First-principles data

Compound; Symmetry; Theory; Remark; E_form [eV per atom]
MgBeCd4Zn2Te8; Cm; optPBE-vdW; doubtful: it includes the strain energy of another functional's geometry; -0.46